single-silanol-terminated (101) surface of α-cristobalite SiO2 with a hydroxyl density of 4.9 nm⁻², etch step (*O)2HfF2 + H2O(g) → (*O)HfF2(OH) + *OH (H2O breaking the Hf-O back bond; once the site has reacted with 1 HF; Hf in place of the reacting Si atom; the site also has a dative bond to *OH), 1.63 nm² cell by RPBE//r2SCAN+rVV10 (remark: not checked against measurements) → adsorption energy of the pre-reaction complex (negative if exothermic) -0.44 eV, product energy relative to the separated reactants 0.41 eV